At the HSE06 (partly with r2SCAN force constants) + T-matrix level, the Nᵢ defect in 3C-silicon carbide in F-43m (uncharged, spin magnetic moment 1 μB) (remark: not checked against measurements; leaves out scattering by the defect's spin or reorientation; from a small supercell, whose images affect the defect strongly) shows a phonon-scattering resonance frequency f_res of 4.7 THz.